hybrid DFT (HSE06) run on trigonal PtAlRhO6 (platinum aluminum rhodium oxide) (space group P-31c) finished: calculated energy gap for one spin direction = 2.89 eV